Calculated properties

OH on CO-precovered Ir(111) (3.9 CO/nm²), periodic surface cell of 1.03 square nanometres by r2SCAN+rVV10//rev-vdW-DF2 (remark: the same calculation in rev-vdW-DF2 missed its lab check on clean surfaces) -> formation energy (reference species: H$_2$O(g), H$_2$(g)) 0.13 eV, change in adsorbate binding energy from the clean surface (positive = weakened, negative = strengthened) 0.04 eV